Simulation summary

Task: estimate the PBEsol result for GaAl3As2PSb in Pm (-0.5% biaxial strain in the (001) plane).
Answer: calculated lowest direct bandgap 0.159 eV

Q: What does HSE06 give for tetragonal ordered SrS$_{0.75}$Se$_{0.25}$ in P4/mmm (under an applied pressure of 0.5 GPa)?
A: The calculated lowest direct bandgap is 3.266 eV.

Q: What does r2SCAN+D3(BJ) give for orthorhombic ordered Ga$_{0.6}$Al$_{0.4}$P$_{0.6}$Sb$_{0.4}$ in Imm2 ((001) in-plane biaxial strain of -2%)?
A: The calculated lowest direct bandgap is 0.569 eV.

Task: estimate the MN12-SX result for orthorhombic ordered Ge$_{0.5}$Si$_{0.5}$O$_2$ in Cmmm (+1.6% (010) biaxial strain, out-of-plane dimension fixed).
Answer: calculated lowest direct bandgap 4.754 eV